molybdite (MoO3); r²SCAN+D4; energy of formation -2.07 eV/atom; vs expt.: formation enthalpy -180.3 kcal/mol (orthorhombic MoO3 type, 298 K)
Sr4N2BrF (R-3m, No. 166); r²SCAN; energy of formation -1.79 eV/atom